[r2SCAN meta-GGA] Mo₇C₂ (#31): theoretical density = 9.50 g cm⁻³, energy above the convex hull of competing phases = 33 meV atom⁻¹, E_coh = 6.13 eV per atom, DOS(E_F) = 0.53 per eV per atom
[r2SCAN meta-GGA] Fe₃Rh (#225): bulk modulus B_0 = 205 GPa
[r2SCAN+rVV10] Sc₃ZrO₅N (#24): magnetic moment = 0.00 μB per atom
[r2SCAN meta-GGA] lanthanum yttriate (LaYO₃) (#8): formation energy from the elements = -3.75 eV per atom